gas-phase reaction WCl5 + SiH3OSiOSiH3 → W(SiCl(OSiH3)2)Cl4, second reactant: a molecular model of a twofold Si, which is a silylene; surface modeled: silica | ωB97X-D3(BJ) (remark: the new group bends back onto the metal, which a surface may not allow; the bond is only partly broken in the product) | Hirshfeld charge on the W in the product 0.36 e | Hirshfeld charge on the Si at the reaction site in the product 0.42 e
gas-phase ion-pair formation e⁻ + ZnEt(OiPr) → ZnEt⁻ + OiPr⁺ (rearranged) + e⁻ | PBE0-D3(BJ)//ωB97X-D3(BJ) (remark: not checked against measurements) | thermochemical threshold energy at 0 K 8.51 eV
melt-quenched amorphous InGaZnO4 (quench rate 270 K/ps), O atom (bonded to 1 Ga and 2 Zn at 1.78 to 1.93 Å), defect-free, quenched sample 1 | r2SCAN with semicore states (remark: such values missed their lab check; a learned potential made the glass) | quadrupole coupling C_Q of ¹⁷O 5.30 MHz
alpha-quartz GeO2 (P3121), B on Ge's site, in its lowest form at each charge | DD-r2SCAN (remark: not checked against measurements) | relaxation volume (charge -1, Fermi level at the valence band top) -20.4 Å³ | relaxation volume (charge -1, Fermi level at the conduction band bottom) -27.9 Å³ | slope of the formation energy with tensile biaxial strain in the (001) plane (charge -1, Fermi level at the valence band top) 59 meV/% | slope of the formation energy with tensile strain under uniaxial stress along [100] (charge -1, Fermi level at the valence band top, minimum over orientations) 1 meV/% | slope of the formation energy with tensile strain under uniaxial stress along [100] (charge -1, Fermi level at the valence band top, maximum over orientations) 31 meV/%